First-principles data

According to DFT-r2SCAN, a free-standing 2D crystal of Mo₃S₂Se₄ (remark: doubtful) has an ionization potential of 5.53 eV. At the DFT-r2SCAN level, AlAgCu₃Ti (Amm2, no. 38) shows a density of electronic states g(E) within roughly 0.4 eV on either side of the Fermi level of 0.324 states/eV per atom and an alloy formation enthalpy from the Cmmm parent compounds TiCu₄Al and TiAg₄Al of 47.94 meV per atom. According to SevenNet-l3i5 (machine-learned potential), Ba4SiGe (R-3m) has a bulk modulus B0 of 22 GPa. According to DFT-PBEsol, SrMg2SnSi (I4mm) has a second-order elastic constant C33 of 86.53 GPa, a second-order elastic constant C44 of 21.11 GPa, a Voigt-Reuss-Hill Poisson ratio ν_VRH of 0.280, a polycrystalline longitudinal sound velocity of 4.586 km/s, an isotropic aggregate VS of 2.536 km/s and a θD^el of 288.6 K. According to SOGGA, phosphorus incorporated on the sulfur sublattice (PS) (site 1 of 3) in LuLa₃BeS₇ (P6₃, no. 173) (1 out of 14) has a substitution energy of 3.23 eV. According to HISS, Fe7Co5Ni2 (P4/mmm) has a density of electronic states g(E) within roughly 0.4 eV on either side of the Fermi level of 0.142 states/eV per atom, a spin polarization P close to the Fermi level of 52.46 % and a largest single-site spin moment (m_max) of 3.446 μB. According to rVV10, ZrS₂Br₂ (C2/m, no. 12) has an E_form of -1.42 eV atom⁻¹. At the MACE-MPA-0 (machine-learned potential) level, a neutral missing gold atom (VAu) in Heusler InAu₂Gd (pure-element reservoirs, 32-atom supercell) shows a defect formation energy of 0.93 eV. According to DFT-HSE06, the (100) surface plane of AcLi₂BS₄ (I4̄2m, no. 121) (15.8 Å slab) has a computed band gap of 2.81 eV. At the DFT-r2SCAN level, the (010) surface plane of ZnSnO₂ (Pm, no. 6) (5.1 Å slab) shows an electron affinity of 3.52 eV. At the HISS+SOC level, the (112̄0) surface plane of Zn₄HgSTe₄ (R3m, no. 160) (4.3 Å slab) shows a computed direct gap Eg,dir of 3.144 eV. According to PET-MAD-S 1.6 (machine-learned potential), Mg4NbPd5 (P4/mmm) has a G_VRH of 40.66 GPa, an isotropic Young's modulus in the Voigt–Reuss–Hill (VRH) scheme of 107.8 GPa, a second-order elastic constant C11 of 141.9 GPa, a second-order elastic constant C12 of 77.76 GPa, a second-order elastic constant C13 of 92.00 GPa and a second-order elastic constant C33 of 122.1 GPa.